## the product complex of the gas-phase ligand exchange TiF4 + AlH3 → TiHF3 + AlH2F, singlet
ωB97X-D3(BJ) results
molar entropy at 298 K and 1 bar referenced to the isolated reactants: -129.4 J/(mol K)
internuclear distance R(F–Al) of the additional bond between the two reactant fragments: 1.83 Å
bond order (Mayer) of the additional F···Al bonding interaction between the reactants: 0.56
net charge of the first reactant fragment from Hirshfeld population analysis: -0.08 e

## reactant complex of the gas-phase ligand exchange Ti(N(CH3)2)3Cp + AlH3 → TiH(N(CH3)2)2Cp + AlH2(N(CH3)2), singlet spin state
ωB97X-D3(BJ) results
molar entropy at 298 K and 1 bar referenced to the isolated reactants: -184.6 J/(mol K)
net charge of the first reactant fragment from Hirshfeld population analysis: 0.35 e

## complex of Mo(CH$_3$)F$_5$ with Al(CH$_3$)$_2$F formed when MoF$_6$ and Al(CH$_3$)$_3$ exchange ligands in the gas phase, singlet spin state
ωB97X-D3(BJ) results
molar entropy at 298 K and 1 bar referenced to the isolated reactants: -178.2 J/(mol K)
internuclear distance R(F–Al) of the additional bond between the two reactant fragments: 1.84 Å
bond order (Mayer) of the additional F···Al bonding interaction between the reactants: 0.50
net charge of the first reactant fragment from Hirshfeld population analysis: -0.13 e

## the reactant complex of the gas-phase reaction HfCpCl3 + Si(OH)(NH2)3 → Hf(OSi(NH2)3)CpCl2 + HCl, singlet; second reactant: a molecular model of a silanol on nitride; surface modeled: silicon nitride
ωB97X-D3(BJ) results
molar entropy at 298 K and 1 bar referenced to the isolated reactants: -220.7 J/(mol K)
internuclear distance R(Hf–N) of the additional bond between the two reactant fragments: 2.37 Å
bond order (Mayer) of the additional Hf···N bonding interaction between the reactants: 0.43
net charge of the first reactant fragment from Hirshfeld population analysis: -0.33 e

## complex of Rh(SiH3)Cl2 with HCl resulting from gas-phase silyl group transfer between RhCl3 and SiH4, singlet
ωB97X-D3(BJ) results
remark: a ground state's spin is unsure
molar entropy at 298 K and 1 bar referenced to the isolated reactants: -127.3 J/(mol K)

## reactant-side complex (gas-phase protolysis, TiI4 + N2H4 → Ti(NH2NH)I3 + HI), singlet
ωB97X-D3(BJ) results
molar entropy at 298 K and 1 bar referenced to the isolated reactants: -167.1 J/(mol K)
net charge of the first reactant fragment from Hirshfeld population analysis: -0.41 e

## exit-channel complex of the gas-phase ZrF$_4$ + Si$_2$H$_6$ → Zr(SiH$_3$)F$_3$ + SiH$_3$F silylation, singlet spin state
ωB97X-D3(BJ) results
molar entropy at 298 K and 1 bar referenced to the isolated reactants: -119.6 J/(mol K)
net charge of the first reactant fragment from Hirshfeld population analysis: -0.14 e

## reactant complex of the gas-phase reaction Mo(cyclo[CH2CHCHCHCHCHCH])(CO)2 + SiH(OSiH3)3 → MoH(cyclo[CH2CHCHCHCHCHCH])(Si(OSiH3)3)(CO)2, singlet; second reactant: a molecular model of a hydride; surface modeled: silica
ωB97X-D3(BJ) results
molar entropy at 298 K and 1 bar referenced to the isolated reactants: -213.1 J/(mol K)
internuclear distance R(Mo–O) of the additional bond between the two reactant fragments: 2.31 Å
bond order (Mayer) of the additional Mo···O bonding interaction between the reactants: 0.14
net charge of the first reactant fragment from Hirshfeld population analysis: -0.04 e

## reactant complex of the gas-phase ligand exchange Ir(acac)(CO)2 + Al(C2H5)3 → Ir(C2H5)(CO)2 + Al(C2H5)2(acac), singlet; acac: acetylacetonate
ωB97X-D3(BJ) results
molar entropy at 298 K and 1 bar referenced to the isolated reactants: -199.8 J/(mol K)
net charge of the first reactant fragment from Hirshfeld population analysis: 0.34 e

## gas-phase intermediate on the protolysis route from AlCl3 + N2H4 to Al(NH2NH)Cl2 + HCl, singlet, whose only reacting bonds are the old H-N and the new Al-N, off the path
ωB97X-D3(BJ) results
molar entropy at 298 K and 1 bar referenced to the isolated reactants: -159.7 J/(mol K)
internuclear distance R(Cl–H) of the additional bond between the two reactant fragments: 1.94 Å
bond order (Mayer) of the additional Cl···H bonding interaction between the reactants: 0.29
net charge of the first reactant fragment from Hirshfeld population analysis: -0.33 e

## the reactant complex of the gas-phase reaction MoO2Br2 + Si(CH3)(OSiH3)3 → MoO(OSi(OSiH3)3)(CH3)Br2, singlet; second reactant: a molecular model of a methyl; surface modeled: a low-k organosilicate
ωB97X-D3(BJ) results
molar entropy at 298 K and 1 bar referenced to the isolated reactants: -191.1 J/(mol K)
internuclear distance R(Mo–O) of the additional bond between the two reactant fragments: 2.40 Å
bond order (Mayer) of the additional Mo···O bonding interaction between the reactants: 0.18
net charge of the first reactant fragment from Hirshfeld population analysis: 0.00 e

## encounter complex for gas-phase conversion of SiCl(CH3)3 and AlCl3 into SiCl2(CH3)2 and Al(CH3)Cl2 by ligand exchange, singlet
ωB97X-D3(BJ) results
molar entropy at 298 K and 1 bar referenced to the isolated reactants: -151.6 J/(mol K)
internuclear distance R(Cl–Al) of the additional bond between the two reactant fragments: 2.36 Å
bond order (Mayer) of the additional Cl···Al bonding interaction between the reactants: 0.55
net charge of the first reactant fragment from Hirshfeld population analysis: 0.31 e

## post-reaction complex of the gas-phase protolysis NbF$_5$ + HCl → NbClF$_4$ + HF, singlet spin state
ωB97X-D3(BJ) results
molar entropy at 298 K and 1 bar referenced to the isolated reactants: -119.5 J/(mol K)
net charge of the first reactant fragment from Hirshfeld population analysis: -0.01 e

## intermediate complex in the ligand exchange AlF$_3$ + AlH$_3$ → AlHF$_2$ + AlH$_2$F in the gas phase, in the singlet state, with the new bonds and those yet to be cleaved
ωB97X-D3(BJ) results
molar entropy at 298 K and 1 bar referenced to the isolated reactants: -139.4 J/(mol K)
Al···Al separation in the additional bonding interaction between the two reactants: 2.66 Å
Mayer bond order of the additional Al–Al bond between the two reactants: 0.21
net charge of the first reactant fragment from Hirshfeld population analysis: -0.10 e

## intermediate of the gas-phase ligand exchange Ni(tmeda)Cl2 + BH3 → NiH(tmeda)Cl + BH2Cl, triplet, with both the old and the new bonds; tmeda: tetramethylethylenediamine
ωB97X-D3(BJ) (ωB97X-V for some structures) results
molar entropy at 298 K and 1 bar referenced to the isolated reactants: -150.8 J/(mol K)

## post-reaction complex of the gas-phase protolysis IrF$_6$ + HI → IrF$_5$I + HF, quartet state
ωB97X-D3(BJ) results
molar entropy at 298 K and 1 bar referenced to the isolated reactants: -104.5 J/(mol K)
internuclear distance R(F–I) of the additional bond between the two reactant fragments: 2.65 Å
bond order (Mayer) of the additional F···I bonding interaction between the reactants: 0.17
internuclear distance R(F–H) of the additional bond between the two reactant fragments: 1.50 Å
bond order (Mayer) of the additional F···H bonding interaction between the reactants: 0.14
net charge of the first reactant fragment from Hirshfeld population analysis: -0.50 e

## intermediate of the gas-phase ligand exchange RhCp(CO)2 + AlH3 → RhH(CO)2 + AlH2Cp, singlet, both breaking and forming bonds present, off the reaction path
ωB97X-D3(BJ) results
molar entropy at 298 K and 1 bar referenced to the isolated reactants: -151.0 J/(mol K)
internuclear distance R(Rh–Al) of the additional bond between the two reactant fragments: 2.66 Å
bond order (Mayer) of the additional Rh···Al bonding interaction between the reactants: 0.34
net charge of the first reactant fragment from Hirshfeld population analysis: 0.15 e

## product complex of the gas-phase reaction Si(CH3)3(NHSi(CH3)3) + Si(O)(OSiH3)3 → Si(CH2)(CH3)2(NHSi(CH3)3) + Si(OH)(OSiH3)3, doublet; second reactant: a molecular model of a non-bridging oxygen, which is an Si-O radical; surface modeled: silica
ωB97X-D3(BJ) results
molar entropy at 298 K and 1 bar referenced to the isolated reactants: -226.7 J/(mol K)
net charge of the first reactant fragment from Hirshfeld population analysis: 0.28 e
integrated spin density on the atoms of reactant 1: 0.97

## reactant complex of the gas-phase reaction Hf(N(CH3)2)3Cp + SiH3OH → Hf(N(CH3)2)3(OSiH3) + CpH, singlet; second reactant: a molecular model of a lone silanol, in its smallest model; surface modeled: silica
ωB97X-D3(BJ) results
molar entropy at 298 K and 1 bar referenced to the isolated reactants: -225.7 J/(mol K)
internuclear distance R(N–Si) of the additional bond between the two reactant fragments: 1.98 Å
bond order (Mayer) of the additional N···Si bonding interaction between the reactants: 0.62
net charge of the first reactant fragment from Hirshfeld population analysis: 0.14 e

## prereaction complex for the ligand exchange MoO$_2$Br$_2$(g) + AlI$_3$(g) → MoO$_2$BrI(g) + AlBrI$_2$(g), singlet spin state
ωB97X-D3(BJ) results
molar entropy at 298 K and 1 bar referenced to the isolated reactants: -179.9 J/(mol K)
internuclear distance R(O–Al) of the additional bond between the two reactant fragments: 1.86 Å
bond order (Mayer) of the additional O···Al bonding interaction between the reactants: 0.64
net charge of the first reactant fragment from Hirshfeld population analysis: 0.16 e

## reactant complex for gas-phase abstraction from TaBr$_5$ by SiH$_3$ to give TaBr$_4$ and SiH$_3$Br, 2S+1 = 2
ωB97X-D3(BJ) results
molar entropy at 298 K and 1 bar referenced to the isolated reactants: -140.7 J/(mol K)
internuclear distance R(Ta–Si) of the additional bond between the two reactant fragments: 3.37 Å
bond order (Mayer) of the additional Ta···Si bonding interaction between the reactants: 0.19
internuclear distance R(Ta–H) of the additional bond between the two reactant fragments: 2.14 Å
bond order (Mayer) of the additional Ta···H bonding interaction between the reactants: 0.22
net charge of the first reactant fragment from Hirshfeld population analysis: -0.07 e

## reactant complex (RC) for HfI$_4$ + Si(OH)(OSiH$_3$)$_3$ → Hf(OH)I$_3$ + SiI(OSiH$_3$)$_3$ in the gas phase, singlet; second reactant: a molecular model of a lone silanol; surface modeled: silica
ωB97X-D3(BJ) results
molar entropy at 298 K and 1 bar referenced to the isolated reactants: -228.2 J/(mol K)
internuclear distance R(Hf–O) of the additional bond between the two reactant fragments: 2.33 Å
bond order (Mayer) of the additional Hf···O bonding interaction between the reactants: 0.28
net charge of the first reactant fragment from Hirshfeld population analysis: -0.19 e

## intermediate of the gas-phase ligand exchange NiCp2 + AlH3 → NiHCp + AlH2Cp, triplet spin state, new bonds formed and old bonds not yet broken
ωB97X-D3(BJ) results
molar entropy at 298 K and 1 bar referenced to the isolated reactants: -130.6 J/(mol K)
internuclear distance R(Ni–Al) of the additional bond between the two reactant fragments: 2.74 Å
bond order (Mayer) of the additional Ni···Al bonding interaction between the reactants: 0.24
net charge of the first reactant fragment from Hirshfeld population analysis: 0.17 e
integrated spin density on the atoms of reactant 1: 1.92

## the reactant complex of the gas-phase reaction HfCpCl3 + SiF(OSiH3)3 → HfCpCl2F + SiCl(OSiH3)3, singlet; second reactant: a molecular model of a fluoride; surface modeled: silica
ωB97X-D3(BJ) results
molar entropy at 298 K and 1 bar referenced to the isolated reactants: -203.2 J/(mol K)
net charge of the first reactant fragment from Hirshfeld population analysis: -0.02 e

## the product complex of the gas-phase ligand exchange Zn(CH3)2 + AlH3 → ZnH(CH3) + AlH2(CH3), singlet
ωB97X-D3(BJ) results
molar entropy at 298 K and 1 bar referenced to the isolated reactants: -122.8 J/(mol K)
internuclear distance R(Zn–Al) of the additional bond between the two reactant fragments: 2.53 Å
bond order (Mayer) of the additional Zn···Al bonding interaction between the reactants: 0.32
internuclear distance R(Zn–H) of the additional bond between the two reactant fragments: 1.75 Å
bond order (Mayer) of the additional Zn···H bonding interaction between the reactants: 0.48
net charge of the first reactant fragment from Hirshfeld population analysis: 0.06 e

## an intermediate of the gas-phase ligand exchange Ru(MeCp)2 + AlH3 → RuH(MeCp) + AlH2(MeCp), singlet, with both the old and the new bonds
ωB97X-D3(BJ) results
molar entropy at 298 K and 1 bar referenced to the isolated reactants: -152.1 J/(mol K)
internuclear distance R(Ru–Al) of the additional bond between the two reactant fragments: 2.38 Å
bond order (Mayer) of the additional Ru···Al bonding interaction between the reactants: 0.58
internuclear distance R(Ru–H) of the additional bond between the two reactant fragments: 1.69 Å
bond order (Mayer) of the additional Ru···H bonding interaction between the reactants: 0.46
net charge of the first reactant fragment from Hirshfeld population analysis: 0.00 e

## the reactant complex of the gas-phase oxidative addition RhCl(PF3) + H2 → RhH2Cl(PF3), triplet
ωB97X-D3(BJ) results
molar entropy at 298 K and 1 bar referenced to the isolated reactants: -89.0 J/(mol K)
net charge of the first reactant fragment from Hirshfeld population analysis: -0.07 e
integrated spin density on the atoms of reactant 1: 1.94

## reactant complex of the gas-phase addition Ta((CH3)3CN)(N(CH3)2)3 + CH3OH → Ta((CH3)3CNH)(N(CH3)2)3(CH3O), singlet spin state
ωB97X-D3(BJ) results
molar entropy at 298 K and 1 bar referenced to the isolated reactants: -144.2 J/(mol K)
net charge of the first reactant fragment from Hirshfeld population analysis: 0.06 e

## the reactant complex of the gas-phase abstraction InF3 + CH3 → InF2 + CH3F, doublet
ωB97X-D3(BJ) results
molar entropy at 298 K and 1 bar referenced to the isolated reactants: -117.1 J/(mol K)
internuclear distance R(In–C) of the additional bond between the two reactant fragments: 2.49 Å
bond order (Mayer) of the additional In···C bonding interaction between the reactants: 0.41
net charge of the first reactant fragment from Hirshfeld population analysis: -0.22 e
integrated spin density on the atoms of reactant 1: 0.22

## product complex of the gas-phase reaction Ru(dmpd)2 + Si(NH2)4 → Ru(NHSi(NH2)3)(dmpd) + Hdmpd, singlet; second reactant: a molecular model of an amino group; surface modeled: silicon nitride; Hdmpd: 2,4-dimethyl-1,3-pentadiene, dmpd: 2,4-dimethylpentadienyl
ωB97X-D3(BJ) results
molar entropy at 298 K and 1 bar referenced to the isolated reactants: -171.8 J/(mol K)
net charge of the first reactant fragment from Hirshfeld population analysis: 0.29 e

## the reactant complex of the gas-phase oxidative addition RhCl(CO)2 + H2O → RhH(OH)Cl(CO)2, singlet
ωB97X-D3(BJ) results
molar entropy at 298 K and 1 bar referenced to the isolated reactants: -144.1 J/(mol K)
net charge of the first reactant fragment from Hirshfeld population analysis: -0.15 e

## complex of Mo(C$_2$H$_5$)Cl$_3$ with Zn(C$_2$H$_5$)Cl formed when MoCl$_4$ and Zn(C$_2$H$_5$)$_2$ exchange ligands in the gas phase, S = 1
ωB97X-D3(BJ) results
molar entropy at 298 K and 1 bar referenced to the isolated reactants: -180.7 J/(mol K)
internuclear distance R(Mo–C) of the additional bond between the two reactant fragments: 2.47 Å
bond order (Mayer) of the additional Mo···C bonding interaction between the reactants: 0.24
internuclear distance R(Mo–H) of the additional bond between the two reactant fragments: 2.06 Å
bond order (Mayer) of the additional Mo···H bonding interaction between the reactants: 0.20
d(Cl–Zn) of the shorter extra bond linking the two reactants: 2.55 Å